DFT results

| Crystal | Symmetry | Case | Functional | Result |
|---|---|---|---|---|
| BeZnO2 | Pmn21 | -3% biaxial strain parallel to (001) | DFT (PBE) | first-shell Be bond distance (max.) 1.732 Å; strain along the (001) plane normal 2.510 % |
| ordered BeZn0.5Cd0.5O2 | Pm | -0.5% [100] uniaxial strain | DFT (PBEsol) | first-shell Be bond distance (max.) 1.759 Å; mean transverse normal strain 0.129 % |
| InBeN | Cmce | - | DFT (PBEsol) | first-shell Be bond distance (max.) 1.686 Å |